Simulation summary

Task: estimate the r2SCAN+rVV10 result for Sr₃In₄Pb in Cmcm.
Answer: spin polarisation of the current, negative for the minority spin 0.0 %, root-mean-square Fermi velocity 4.77 10⁵ m/s, lowest plasma frequency of any direction 1.34 eV, resistivity times mean free path 76.8 10⁻¹⁶ Ω m², resistivity times mean free path, along the best axis 51.2 10⁻¹⁶ Ω m² and resistivity times mean free path, along the worst axis 138.8 10⁻¹⁶ Ω m²

Q: What does r2SCAN+rVV10 give for La₃Sn₂Ge₃ in Cmcm?
A: The spin polarisation of the current, negative for the minority spin is 10 %, the root-mean-square Fermi velocity is 5.10 10⁵ m/s, the lowest plasma frequency of any direction is 0.97 eV, the resistivity times mean free path is 26.7 10⁻¹⁶ Ω m², the resistivity times mean free path, along the best axis is 14.5 10⁻¹⁶ Ω m² and the resistivity times mean free path, along the worst axis is 170.7 10⁻¹⁶ Ω m².

Q: What does r²SCAN give for Ba₃PbN in P4/mmm?
A: The spin polarisation of the current, negative for the minority spin is -69 %, the lowest plasma frequency of any direction is 2.11 eV, the highest plasma frequency of any direction is 3.67 eV, the resistivity times mean free path is 30.0 10⁻¹⁶ Ω m², the resistivity times mean free path, along the best axis is 18.3 10⁻¹⁶ Ω m² and the resistivity times mean free path, along the worst axis is 44.3 10⁻¹⁶ Ω m².

Task: estimate the r2SCAN+rVV10 result for LaH (lanthanum monohydride) in Fm-3m.
Answer: spin polarisation of the current, negative for the minority spin 0.0 %, root-mean-square Fermi velocity 5.69 10⁵ m/s, lowest plasma frequency of any direction 4.13 eV, resistivity times mean free path 16.6 10⁻¹⁶ Ω m², resistivity times mean free path, along the best axis 16.6 10⁻¹⁶ Ω m² and resistivity times mean free path, along the worst axis 16.6 10⁻¹⁶ Ω m²

Task: estimate the r2SCAN+rVV10 result for Ca₂PdH₅ in I4mm.
Answer: spin polarisation of the current, negative for the minority spin 0.0 %, root-mean-square Fermi velocity 6.82 10⁵ m/s, lowest plasma frequency of any direction 0.48 eV, resistivity times mean free path 36.9 10⁻¹⁶ Ω m², resistivity times mean free path, along the best axis 24.9 10⁻¹⁶ Ω m² and resistivity times mean free path, along the worst axis 995.0 10⁻¹⁶ Ω m²

Q: What does r²SCAN give for VMnOs2 in Fm-3m?
A: The spin polarisation of the current, negative for the minority spin is 56 %, the lowest plasma frequency of any direction is 4.70 eV, the highest plasma frequency of any direction is 4.70 eV, the resistivity times mean free path is 12.4 10⁻¹⁶ Ω m², the resistivity times mean free path, along the best axis is 12.4 10⁻¹⁶ Ω m² and the resistivity times mean free path, along the worst axis is 12.4 10⁻¹⁶ Ω m².

Task: estimate the r2SCAN+rVV10 result for Li₆PdPt₂ in P6/mmm.
Answer: spin polarisation of the current, negative for the minority spin 0.0 %, root-mean-square Fermi velocity 8.95 10⁵ m/s, lowest plasma frequency of any direction 3.99 eV, resistivity times mean free path 13.3 10⁻¹⁶ Ω m², resistivity times mean free path, along the best axis 6.8 10⁻¹⁶ Ω m² and resistivity times mean free path, along the worst axis 25.8 10⁻¹⁶ Ω m²

Q: What does r²SCAN give for K₂Lu₃Zn₅Ge₅ in P3m1?
A: The spin polarisation of the current, negative for the minority spin is 0.0 %, the lowest plasma frequency of any direction is 0.42 eV, the highest plasma frequency of any direction is 3.35 eV, the resistivity times mean free path is 35.3 10⁻¹⁶ Ω m², the resistivity times mean free path, along the best axis is 24.2 10⁻¹⁶ Ω m² and the resistivity times mean free path, along the worst axis is 460.1 10⁻¹⁶ Ω m².

Q: What does r2SCAN+rVV10 give for RbCu4S3 in Cmcm?
A: The spin polarisation of the current, negative for the minority spin is 0.0 %, the root-mean-square Fermi velocity is 3.49 10⁵ m/s, the lowest plasma frequency of any direction is 0.58 eV, the resistivity times mean free path is 38.5 10⁻¹⁶ Ω m², the resistivity times mean free path, along the best axis is 14.6 10⁻¹⁶ Ω m² and the resistivity times mean free path, along the worst axis is 406.3 10⁻¹⁶ Ω m².

Q: What does r2SCAN+rVV10 give for CaIn₅N₂ in P-3m1?
A: The spin polarisation of the current, negative for the minority spin is 0.0 %, the root-mean-square Fermi velocity is 9.98 10⁵ m/s, the lowest plasma frequency of any direction is 0.63 eV, the resistivity times mean free path is 26.9 10⁻¹⁶ Ω m², the resistivity times mean free path, along the best axis is 18.1 10⁻¹⁶ Ω m² and the resistivity times mean free path, along the worst axis is 780.0 10⁻¹⁶ Ω m².

Task: estimate the r2SCAN+rVV10 result for Sr₄IrPt₃ in P-3m1.
Answer: spin polarisation of the current, negative for the minority spin 0.0 %, root-mean-square Fermi velocity 4.58 10⁵ m/s, lowest plasma frequency of any direction 2.13 eV, resistivity times mean free path 26.9 10⁻¹⁶ Ω m², resistivity times mean free path, along the best axis 14.1 10⁻¹⁶ Ω m² and resistivity times mean free path, along the worst axis 49.6 10⁻¹⁶ Ω m²

Q: What does r²SCAN give for Y₃Pd₂ in R-3?
A: The spin polarisation of the current, negative for the minority spin is 0.0 %, the lowest plasma frequency of any direction is 1.72 eV, the highest plasma frequency of any direction is 2.08 eV, the resistivity times mean free path is 28.0 10⁻¹⁶ Ω m², the resistivity times mean free path, along the best axis is 22.5 10⁻¹⁶ Ω m² and the resistivity times mean free path, along the worst axis is 31.9 10⁻¹⁶ Ω m².

Q: What does r²SCAN give for Hf3Sb in I-4?
A: The spin polarisation of the current, negative for the minority spin is 0.0 %, the lowest plasma frequency of any direction is 1.17 eV, the highest plasma frequency of any direction is 1.88 eV, the resistivity times mean free path is 46.2 10⁻¹⁶ Ω m², the resistivity times mean free path, along the best axis is 29.8 10⁻¹⁶ Ω m² and the resistivity times mean free path, along the worst axis is 63.7 10⁻¹⁶ Ω m².

Q: What does r2SCAN+rVV10 give for BaTl₃ in P6₃/mmc?
A: The spin polarisation of the current, negative for the minority spin is 0.0 %, the root-mean-square Fermi velocity is 6.26 10⁵ m/s, the lowest plasma frequency of any direction is 3.38 eV, the resistivity times mean free path is 20.9 10⁻¹⁶ Ω m², the resistivity times mean free path, along the best axis is 14.7 10⁻¹⁶ Ω m² and the resistivity times mean free path, along the worst axis is 26.6 10⁻¹⁶ Ω m².

Task: estimate the r2SCAN+rVV10 result for La5B2N6 in C2/m.
Answer: spin polarisation of the current, negative for the minority spin 0.0 %, root-mean-square Fermi velocity 4.90 10⁵ m/s, lowest plasma frequency of any direction 1.15 eV, resistivity times mean free path 64.9 10⁻¹⁶ Ω m², resistivity times mean free path, along the best axis 35.3 10⁻¹⁶ Ω m² and resistivity times mean free path, along the worst axis 170.2 10⁻¹⁶ Ω m²

Q: What does r²SCAN give for V₃Ga₂Al₇ in I4/mmm?
A: The spin polarisation of the current, negative for the minority spin is 0.0 %, the lowest plasma frequency of any direction is 0.97 eV, the highest plasma frequency of any direction is 1.34 eV, the resistivity times mean free path is 82.8 10⁻¹⁶ Ω m², the resistivity times mean free path, along the best axis is 55.2 10⁻¹⁶ Ω m² and the resistivity times mean free path, along the worst axis is 110.4 10⁻¹⁶ Ω m².